crystal	case	functional	remark	log₁₀ of the equilibrium fractional surface coverage of the undissociated molecule at 250 °C, reactions excluded
methylated amorphous SiO2 (a model of SiOCH), with 2.8 Si-CH3 and 1.4 OH per nm²	tricarbonyl(1,3-cyclohexadiene)ruthenium adsorbed on a full inhibitor layer of butylphosphonic acid (bound by BuPO3H2 + OH* → PC4H10O3* + H2O; 0.7 per nm²), 1.45 nm² cell, gas at 10 Pa	transition-state theory on r²SCAN+rVV10	not checked against measurements; one patch of a glass that a learned potential made; the slab may have a lower form; with estimated vibrations	-8.4